Within DFT (r2SCAN), Ti6Ga2Al (P-62m) is found to have an absolute value of the nuclear quadrupole coupling constant of aluminum of 7.73 MHz and a highest ν_NQR(Al) of 2.32 MHz. Within DFT (r2SCAN), xenotime-type HoAsO4 is found to have an absolute value of the nuclear quadrupole coupling constant of oxygen of 7.86 MHz and a highest ν_NQR(O) of 2.35 MHz. Within DFT (r2SCAN), Y3Rh2PtZn3 (P-62m, hexagonal) is found to have an absolute value of the nuclear quadrupole coupling constant of zinc of 4.22 MHz and a highest ν_NQR(Zn) of 1.13 MHz. LaMg2Sb2 (I4/mmm) was studied in r2SCAN+rVV10, where its absolute value of the nuclear quadrupole coupling constant of magnesium equals 0.954 MHz, its highest ν_NQR(Mg) equals 0.286 MHz, its electric field gradient Vzz at Sb equals 10.1 ×10²¹ V/m², its asymmetry parameter η of the Sb EFG tensor equals 0.00, its absolute value of the nuclear quadrupole coupling constant of antimony equals 132 MHz and its highest ν_NQR(Sb) equals 39.6 MHz. RbK2BiCl6 (R3, rhombohedral) was studied in r2SCAN+rVV10, where its absolute value of the nuclear quadrupole coupling constant of bismuth equals 10.4 MHz and its highest ν_NQR(Bi) equals 1.73 MHz. MnIn2SnCl6 (R-3, rhombohedral) was studied in r2SCAN+U+rVV10, where its absolute value of the nuclear quadrupole coupling constant of indium equals 11.9 MHz, its highest ν_NQR(In) equals 1.98 MHz, its electric field gradient Vzz at Sn equals 3.61 ×10²¹ V/m², its asymmetry parameter η of the Sn EFG tensor equals 0.04, its electric field gradient Vzz at Cl equals 7.65 ×10²¹ V/m² and its asymmetry parameter η of the Cl EFG tensor equals 0.06. BaCuPuS3 (Cmcm, orthorhombic) was studied in DFT (r2SCAN), where its absolute value of the nuclear quadrupole coupling constant of copper equals 9.07 MHz and its highest ν_NQR(Cu) equals 4.68 MHz. Within r2SCAN+rVV10, BiSAt (P2_1/m, monoclinic) is found to have an absolute value of the nuclear quadrupole coupling constant of sulfur of 5.82 MHz, a highest ν_NQR(S) of 2.98 MHz, an electric field gradient Vzz at At of 29.4 ×10²¹ V/m² and an asymmetry parameter η of the At EFG tensor of 0.22.